Simulation summary

Task: estimate the rSCAN result for trigonal Nb2W2Se5Te3 (P3m1, No. 156) (under biaxial strain of +1% in the (0001) plane).
Answer: calculated band-gap energy 0.00 eV

Q: What does LDA give for cubic Fe4Co3Pd (Im-3m, No. 229)?
A: The calculated band-gap energy is 0.00 eV.